Computed values

hybrid DFT (HSE06) run on MnPd5 [P-62m], +6.75% shear strain between [1-100] and [11-20] (remark: not the ground state) finished: magnetic moment = 0.98 μB/atom
BLYP run on MnRhF6 [R-3, No. 148] (remark: not the ground state) finished: magnetic moment = 0.50 μB/atom